{"compound": "SrBi2Nb2O9", "space_group": "Cmc21", "system": "p-type conduction", "method": "r2SCAN+SOC", "Seebeck coefficient at 600 K (doping 1e+18 per cm³) [μV/K]": 802, "Seebeck coefficient at 600 K (doping 1e+19 per cm³) [μV/K]": 604, "Seebeck coefficient at 600 K (doping 1e+20 per cm³) [μV/K]": 406, "Seebeck coefficient at 600 K (doping 1e+21 per cm³) [μV/K]": 213}
{"compound": "Sr2Ca2P2O", "space_group": "I4/mmm", "system": "p-type conduction", "method": "r2SCAN+SOC", "Seebeck coefficient at 600 K (doping 1e+18 per cm³) [μV/K]": 667, "Seebeck coefficient at 600 K (doping 1e+19 per cm³) [μV/K]": 469, "Seebeck coefficient at 600 K (doping 1e+20 per cm³) [μV/K]": 275, "Seebeck coefficient at 600 K (doping 1e+21 per cm³) [μV/K]": 100}
{"compound": "ordered Cs0.5Li0.5Br", "space_group": "P4/nmm", "system": "p-type conduction", "method": "r2SCAN+SOC", "Seebeck coefficient at 600 K (doping 1e+18 per cm³) [μV/K]": 716, "Seebeck coefficient at 600 K (doping 1e+19 per cm³) [μV/K]": 517, "Seebeck coefficient at 600 K (doping 1e+20 per cm³) [μV/K]": 320, "Seebeck coefficient at 600 K (doping 1e+21 per cm³) [μV/K]": 130}
{"compound": "γ-P3N5", "space_group": "Imm2", "system": "electrons", "method": "HSE06+SOC", "Seebeck coefficient at 600 K (doping 1e+18 per cm³) [μV/K]": -671, "Seebeck coefficient at 600 K (doping 1e+19 per cm³) [μV/K]": -473, "Seebeck coefficient at 600 K (doping 1e+20 per cm³) [μV/K]": -276, "Seebeck coefficient at 600 K (doping 1e+21 per cm³) [μV/K]": -96}
{"compound": "YN", "space_group": "P63/mmc", "system": "conduction electrons", "method": "HSE06+SOC", "Seebeck coefficient at 600 K (doping 1e+18 per cm³) [μV/K]": -530, "Seebeck coefficient at 600 K (doping 1e+19 per cm³) [μV/K]": -333, "Seebeck coefficient at 600 K (doping 1e+20 per cm³) [μV/K]": -152, "Seebeck coefficient at 600 K (doping 1e+21 per cm³) [μV/K]": -42}
{"compound": "RbSc3F10", "space_group": "Pmma", "system": "p-type conduction", "method": "r2SCAN+SOC", "remark": "The holes are so heavy that they may hop rather than move in bands, which the calculation assumes", "Seebeck coefficient at 600 K (doping 1e+18 per cm³) [μV/K]": 795, "Seebeck coefficient at 600 K (doping 1e+19 per cm³) [μV/K]": 597, "Seebeck coefficient at 600 K (doping 1e+20 per cm³) [μV/K]": 398, "Seebeck coefficient at 600 K (doping 1e+21 per cm³) [μV/K]": 193}
{"compound": "CuC2N3", "space_group": "Cmcm", "system": "p-type conduction", "method": "HSE06+SOC", "Seebeck coefficient at 600 K (doping 1e+18 per cm³) [μV/K]": 759, "Seebeck coefficient at 600 K (doping 1e+19 per cm³) [μV/K]": 561, "Seebeck coefficient at 600 K (doping 1e+20 per cm³) [μV/K]": 364, "Seebeck coefficient at 600 K (doping 1e+21 per cm³) [μV/K]": 177}
{"compound": "SrZnSi", "space_group": "P63/mmc", "system": "p-type conduction", "method": "HSE06+SOC", "Seebeck coefficient at 600 K (doping 1e+18 per cm³) [μV/K]": -5, "Seebeck coefficient at 600 K (doping 1e+19 per cm³) [μV/K]": -4, "Seebeck coefficient at 600 K (doping 1e+20 per cm³) [μV/K]": 7, "Seebeck coefficient at 600 K (doping 1e+21 per cm³) [μV/K]": 31}
{"compound": "LaS2", "space_group": "Pnma", "system": "electrons", "method": "r2SCAN+SOC", "remark": "The undoped crystal's own electrons and holes change the coefficient by 10 μV/K or more up to 10¹⁸ per cm³ at 900 K, and the second set's often at heavier doping and lower temperature too. Those values hang on the gap, and on giving electrons and holes the same relaxation time. r2SCAN usually makes a gap too narrow. HSE06 gives these bands a gap of 1.30 eV", "Seebeck coefficient at 600 K (doping 1e+18 per cm³) [μV/K]": -479, "Seebeck coefficient at 600 K (doping 1e+19 per cm³) [μV/K]": -284, "Seebeck coefficient at 600 K (doping 1e+20 per cm³) [μV/K]": -112}
{"compound": "ZnAl2Te3Se", "space_group": "P1", "system": "conduction electrons", "method": "r2SCAN+SOC", "Seebeck coefficient at 600 K (doping 1e+18 per cm³) [μV/K]": -454, "Seebeck coefficient at 600 K (doping 1e+19 per cm³) [μV/K]": -269, "Seebeck coefficient at 600 K (doping 1e+20 per cm³) [μV/K]": -138, "Seebeck coefficient at 600 K (doping 1e+21 per cm³) [μV/K]": -72}
{"compound": "BaPt4As6", "space_group": "C2/c", "system": "conduction electrons", "method": "r2SCAN+SOC", "remark": "The undoped crystal's own electrons and holes change the coefficient by 10 μV/K or more up to 10¹⁸ per cm³ at 600 K and up to 10¹⁹ at 900 K, and the second set's often at heavier doping and lower temperature too. Those values hang on the gap, and on giving electrons and holes the same relaxation time. r2SCAN usually makes a gap too narrow. HSE06 gives these bands a gap of 0.64 eV", "Seebeck coefficient at 600 K (doping 1e+18 per cm³) [μV/K]": -324, "Seebeck coefficient at 600 K (doping 1e+19 per cm³) [μV/K]": -315, "Seebeck coefficient at 600 K (doping 1e+20 per cm³) [μV/K]": -144, "Seebeck coefficient at 600 K (doping 1e+21 per cm³) [μV/K]": -50}
{"compound": "CsReF8", "space_group": "P4/nmm", "system": "p-type conduction", "method": "r2SCAN+SOC", "remark": "The holes are so heavy that they may hop rather than move in bands, which the calculation assumes", "Seebeck coefficient at 600 K (doping 1e+18 per cm³) [μV/K]": 833, "Seebeck coefficient at 600 K (doping 1e+19 per cm³) [μV/K]": 635, "Seebeck coefficient at 600 K (doping 1e+20 per cm³) [μV/K]": 436, "Seebeck coefficient at 600 K (doping 1e+21 per cm³) [μV/K]": 232}